DFT results

rVV10 gives InSbSSe₂ [#156] a ΔHf of -0.42 eV/atom.
WC predicts that MnFeNi₆ [#123] (remark: doubtful: it includes the strain energy of another functional's geometry) has a ΔHf of -0.10 eV/atom.
DFT-r2SCAN gives Tl₃In₂I₅ [#12] a ΔHf of -0.77 eV/atom.
PET-OMat-S (machine-learned potential) gives Ca2AgGaSe4 [I-42m] a ΔHf of -1.08 eV/atom.
mBEEF gives CdHg₃Zn₂S₆ [#156] (remark: doubtful: it includes the strain energy of another functional's geometry) a ΔHf of -0.47 eV/atom.
r2SCAN+SOC predicts that PtAuAgZn [P4mm] (remark: doubtful: it includes the strain energy of another functional's geometry) has a ΔHf of -0.26 eV/atom.
DFT-HSE06 predicts that CaPt₄Ge₂ [#136] (remark: doubtful: it includes the strain energy of another functional's geometry) has a ΔHf of -0.80 eV/atom.
PET-MAD-S 1.6 (machine-learned potential) gives Ta₇Mo [#65] a ΔHf of -0.06 eV/atom.